formula, space group, system, theory, remark, result
Sc6PAs5, #12, -, vdW-DF-C09, -, density of states within about 0.4 eV of the Fermi level 0.147 states/eV per atom
K5PdAgO2, #123, -, PBEsol, without LO-TO splitting, top optical phonon 473 cm⁻¹
ordered Cd0.5Mg0.5Se, #156, +2.4% [11-20]/[1-100] shear strain, PET-OMat-S+D3(BJ) (machine-learned potential), -, energy relative to the unstrained cell 0.655 meV/atom; shear stress 0.328 GPa
FePd3Ag, #63, -, MACE-MPA-0 (machine-learned potential), without LO-TO splitting, top optical phonon 198 cm⁻¹